DFT results

r²SCAN+rVV10 shifted to the HSE06 gap predicts that K2ZnCl4 (potassium tetrachlorozincate) [#33] has a RI at 589 nm (along a) of 1.66, a refractive index along the b axis at 589 nm of 1.64 and a refractive index n_c at 589 nm of 1.64.

r²SCAN shifted to the HSE06 gap predicts that Ra2ThO4 [#55] has a RI at 589 nm (along a) of 1.97, a refractive index along the b axis at 589 nm of 1.97 and a refractive index n_c at 589 nm of 2.01.

r²SCAN+rVV10 shifted to the HSE06 gap predicts that Rb2AgAlSb2 [Ibam] has a RI at 589 nm (along a) of 3.94, a refractive index along the b axis at 589 nm of 3.35 and a refractive index n_c at 589 nm of 3.68.

r²SCAN+rVV10 shifted to the HSE06 gap predicts that Sr3AsN [C2/m] has a 589 nm refractive index along an indicatrix axis inclined at 39° to a of 3.03, a refractive index along the b axis at 589 nm of 3.21 and a refractive index at 589 nm at 31° to the c axis of 3.57.

r²SCAN+U shifted to the HSE06 gap gives NiIn2PuO8 [#12] a 589 nm refractive index along an indicatrix axis inclined at 13° to a of 2.36, a refractive index at 589 nm at 18° to the c axis of 2.73 and a refractive index along the b axis at 589 nm of 3.29.

r²SCAN shifted to the HSE06 gap predicts that Na2C2O4N8·3H2O [#5] has a refractive index at 589 nm at 60° to the c axis of 1.43, a refractive index along the b axis at 589 nm of 1.81 and a 589 nm refractive index along an indicatrix axis inclined at 21° to a of 2.25.

r²SCAN+rVV10 shifted to the HSE06 gap predicts that (NH4)2PO2NH2S [P-1] has a refractive index at 589 nm for light polarized at 31° to b of 1.65, a refractive index at 589 nm at 50° to the c axis of 1.65 and a 589 nm refractive index along an indicatrix axis inclined at 42° to a of 1.74.

r²SCAN shifted to the HSE06 gap predicts that AuPO4 (gold(III) phosphate) [#15] has a refractive index along the b axis at 589 nm of 1.86, a 589 nm refractive index along an indicatrix axis inclined at 45° to a of 1.99 and a refractive index at 589 nm at 37° to the c axis of 2.13.

r²SCAN+U+rVV10 shifted to the HSE06 gap gives RbMoH2Cl8 [#2] a 589 nm refractive index along an indicatrix axis inclined at 39° to a of 2.17, a refractive index at 589 nm at 28° to the c axis of 2.29 and a refractive index at 589 nm for light polarized at 23° to b of 2.47.

r²SCAN+rVV10 shifted to the HSE06 gap predicts that C11H16ClN3O6S2 [#2] has a refractive index at 589 nm at 37° to the c axis of 1.59, a 589 nm refractive index along an indicatrix axis inclined at 25° to a of 1.78 and a n(589 nm, E nearly ⊥ ac) of 1.89.

r²SCAN shifted to the HSE06 gap gives Sr2AgO2Cl [R-3m] an ordinary refractive index at 589 nm of 1.93 and a refractive index n_c at 589 nm of 1.90.

r²SCAN+rVV10 shifted to the HSE06 gap predicts that CuSiO3 (copper metasilicate) [#51] has a RI at 589 nm (along a) of 1.70, a refractive index along the b axis at 589 nm of 1.81 and a refractive index n_c at 589 nm of 1.71.